Compound; Symmetry; Method; Remark; Mixing enthalpy with respect to R3m WS₂ and R3m WTe₂ [meV per atom]
S₂Te₄W₃; P1; MACE-MPA-0 (machine-learned potential); doubtful: it includes the strain energy of another functional's geometry; 64.72